First-principles data

With r²SCAN, we obtain for tungsten at the Σ3 (111)[1-10] symmetric tilt grain boundary in fcc iridium (solute swapped for an Ir atom 2.2 Å from the plane of the boundary, one per 0.77 nm² of boundary area) (remark: this method missed its lab check) a dopant or impurity segregation energy, bulk Ir substitutional site as zero (negative if trapped) of -0.08 eV.